Calculated properties

Compound & Space group & Theory & Result \\
\hline
Ta4Au & Fmmm & r2SCAN & density 17.11 g/cm³; mean distance to the nearest neighbour 2.836 Å; lattice constant a 3.453 Å; lattice constant b 4.560 Å; lattice constant c 22.70 Å; mean distance from the Au site to its 12 nearest neighbours 2.979 Å \\
Cd$_{2}$AuZn$_{3}$ & R$\bar{3}$m, no. 166 & r2SCAN & density 10.03 g/cm³; mean distance to the nearest neighbour 2.765 Å; lattice constant a 5.274 Å; lattice constant c 12.75 Å; mean distance from the Cd site to its 16 nearest neighbours 3.113 Å \\
Rb$_{2}$SrF$_{2}$I$_{2}$ & I4/mmm, no. 139 & PBEsol & density 4.197 g/cm³; mean distance to the nearest neighbour 2.911 Å; lattice constant a 4.845 Å; lattice constant c 18.55 Å; mean distance from the Sr site to its 4 nearest neighbours 2.423 Å \\
ordered In$_{0.75}$Al$_{0.25}$Sn & Cmmm, no. 65 & r2SCAN & density 6.799 g/cm³; mean distance to the nearest neighbour 3.124 Å; lattice constant a 4.200 Å; lattice constant b 4.798 Å; lattice constant c 20.51 Å; mean distance from the Al site to its 12 nearest neighbours 3.146 Å \\